{"formula": "a 3-atom Cu cluster on Si(100)-(2×1), with one OH and one H on each dimer, and every OH on the same side of the row", "case": "lowest heaped or upright form", "xc": "r2SCAN+rVV10", "remark": "an atom lies within the surface", "smallest Cu-Cu separation within the cluster [Å]": 2.28, "nearest-neighbour distance to surface H [Å]": 1.66, "cluster net charge from Bader analysis [e]": 0.16, "Hirshfeld net spin population N↑ − N↓ of the cluster [μ_B]": 0.0, "adhesion energy relative to the free cluster frozen in its supported geometry (positive = bound) [eV]": 3.98}